alpha-GaN, complex formed by the N vacancy and a Be substitutional on Ga, charge +1, spin 1/2, about C3v symmetry, nucleus: Ga with 4 N at 1.93 to 1.98 Å, 3.08 Å from the atom with the most spin, mean of 6 alike | r2SCAN on HSE06 geometries (remark: this charge is never the stable one) | ⁶⁹Ga quadrupole coupling constant 9.91 MHz | net spin within the atom's Voronoi cell 0.004 electrons